α-quartz silica, C–Na defect pair (C_{Si}–Na_{i}), ground-state structure at each charge state q; DD-r²SCAN (remark: the supercell may bias an open shell's anisotropy; not checked against measurements); rate of change of formation energy with (001) in-plane biaxial tensile strain at charge 0: -77 meV/%; strain derivative of the defect formation energy for uniaxial stress along [100] (tensile strain positive), charge state 0, minimum over defect orientations: -42 meV/%; highest slope of formation energy vs. tensile strain among defect orientations, uniaxial stress along [100], charge 0: -26 meV/%
As monovacancy near the interface of Al2O3-capped, In-terminated InAs(001), 8.2 Å into the InAs from interface 2, the lower cation-terminated (001) face of InAs against Al2O3, at a site bonded to 4 In, Fermi level at the VBM of InAs, against grey As; HISS (remark: one site in one model; not checked against measurements); defect formation energy in charge state +3: 2.12 eV; defect formation energy in charge state +2: 2.54 eV; defect formation energy in charge state +1: 2.45 eV; defect formation energy in charge state 0: 3.39 eV; defect formation energy in charge state -1: 4.15 eV
(100) surface of Si0.5Ge0.5 whose dimers each carry OH on silicon and H on germanium, on alternate sides of the row, etch step (*Ge)2(*GeH)Si(OH) + H2O(g) → (*Ge)(*GeH)Si(OH)2 + *GeH (H2O breaking the Si-Ge back bond), Si center, neighbors before reaction O (1.66 Å), Ge (2.38 Å), Ge (2.39 Å) and Ge (2.46 Å), scission of the 2.39 Å bond, 1.22 nm² cell; transition-state theory on RPBE//r²SCAN+rVV10 (remark: r2SCAN+rVV10 missed its lab check on barriers; one random arrangement of the alloy); log10 of the elementary-step rate per free surface site in s⁻¹ from the gas at p = 1 Torr and T = 25 °C: -21.6; log10 of the elementary-step rate per free surface site in s⁻¹ from the gas at p = 1 Torr and T = 250 °C: -11.7; log10 of the elementary-step rate per free surface site in s⁻¹ from the gas at p = 1 Torr and T = 600 °C: -6.4; log₁₀ of the surface reaction rate constant k (s⁻¹) from the adsorbed state at 25 °C: -13.6
the reaction Ir(C2H4)2(acac)* → Ir(C2H4)2* + acac* on Ir(111) precovered with 23.0 B per nm², 1.61 nm² cell, acac: acetylacetonate; rev-vdW-DF2 (remark: the layer has a lower arrangement that the search missed; the barrier may be too high, as the path starts above the reactants' lowest state; the search may have missed a lower arrangement of the layer; the saddle is mainly another motion than the bond's breaking); Ir-O bond length in the transition state (breaking bond): 2.45 Å; modulus of the imaginary harmonic frequency of the transition structure on a rigid slab: 34 cm⁻¹; transition-state net Bader charge of the adsorbate: -0.12 e; zero-point energy correction to the forward activation energy: -0.04 eV
uncoated wurtzite-phase ZnO (10-10), ordered monolayer of the thiol C6HF5S (R-SH → RS* + H*, R = pentafluorophenyl, H* on a surface anion); BEEF-vdW on rev-vdW-DF2 geometries (remark: this kind of calculation missed its lab check); optimal packing density among 2.39, 2.98 and 3.98 (lowest energy per molecule): 2.98 molecules/nm²
bare W(110) slab, O atom (bonded to 2 H, and to W of the surface) of intact adsorbed H2O, θ = 0.88 nm⁻²; r²SCAN on r²SCAN+rVV10 geometries; Bader atomic charge q(O) in the electronic ground state: -1.32 e; Bader charge on O in the core-hole state, including the charge of the hole: -1.06 e; adsorbate Bader electron gain in the core-hole state (overstates charge transfer): 0.56
HZO (No. 65), Se atom occupying an O lattice site (SeO), 4j site, 2 Hf + 1 Zr neighbors, d_avg = 2.10 Å, Δμ = 0 for all elements; r²SCAN with HSE06 band edges (remark: not checked against measurements); ΔHf (EF = E_VBM + Eg/2): 6.02 eV; q minimizing the formation energy E_f(q) at EF = Eg/2 above the VBM: 0.00 e
reaction MoCp2Cl2(g) + SiH4(g) → Mo(s) + 2 CpH(g) + SiCl2(g) + H2(g); r²SCAN+rVV10//rev-vdW-DF2 (remark: this method missed its lab check, putting depositions too far uphill); reaction energy from total electronic energies: 1.45 eV; free energy change of the reaction at 200 °C, 1 bar of each gas: -0.21 eV; free energy change of the reaction at 300 °C, 1 bar of each gas: -0.54 eV; free energy change of the reaction at 400 °C, 1 bar of each gas: -0.87 eV
bare Pd(111), W atom (in C5O5W; bonded to 5 C, and to 2 Pd of the surface) of reacted W(CO)6 (split into C5O5W (on Pd) and CO (on Pd)), coverage 0.95 per nm²; RPBE ΔSCF on r²SCAN+rVV10 geometries (remark: its lab check passed, but had no case like this; its calibration, in a metal, may not carry over; other products may be lower; less sure for a transition metal in a compound); W 4f7/2 binding energy (referenced to the Fermi level, calibrated to one measured line): 31.06 eV
a shorted capacitor of wurtzite Ga0.67Sc0.33N (0001) between Ti-ended TiB2(0001) electrodes, 8 cation planes thick, ordered alloy with zigzag chains of the rarer cation, AlB2-type TiB2 strained to fit the film, single domain; LDA on r²SCAN+rVV10 geometries (remark: the same calculation in r2SCAN+rVV10 missed its lab check; the electrode is strained by up to 5.3%; an interface reacted; rough, as the potential in the film isn't linear; includes any change in the interface's bonding); ferroelectric modulation of the electron barrier height (polarisation away from minus towards the electrode): -0.34 eV
wurtzite gallium nitride (No. 186), Al–Li defect pair (AlGa–LiGa), charge 0, spin 1, about C1 symmetry, nucleus: Al with 4 N at 1.84 to 1.92 Å, part of the defect, 3.86 Å from the atom with the most spin; r²SCAN on HSE06 geometries (remark: the isotropic part lacks core polarization); ²⁷Al isotropic hyperfine coupling constant: -2.26 MHz; ²⁷Al anisotropic hyperfine constant b (A∥ = a + 2b): 0.20 MHz
baddeleyite-type hafnium oxide, Si–vacancy defect pair (SiHf–VO), oxygen site having 3 hafnium neighbours, mean distance 2.08 Å, excess of spin-up over spin-down worth 1 μB at charge +1 and 0 μB at charge 0, charge 0 relaxed to a metastable form; r2SCAN (remark: one charge is never the lowest (negative U); the host also self-traps holes; such values missed their lab check); 0 K emission peak width (FWHM) for capture of a VBM hole by the 0 charge state: 0.60 eV